First-principles data

| Formula | System | Functional | Isotropic ¹⁴N hyperfine coupling a [MHz] | Axial ¹⁴N hyperfine coupling b (A∥ = a + 2b) [MHz] | Quadrupole coupling eQVzz/h of ¹⁴N [MHz] | Net spin on the atom (in its Voronoi cell) [electrons] |
|---|---|---|---|---|---|---|
| wurtzite AlN | Zn_{Al}-Si_{Al} associate, charge +1, spin 1/2, about C1 symmetry, nucleus: N with 3 Al at 1.84 to 1.89 Å and 1 Zn at 1.95 Å, 3.28 Å from the atom with the most spin | PBEsol on HSE06 geometries | 1.46 | 3.31 | 0.94 | 0.065 |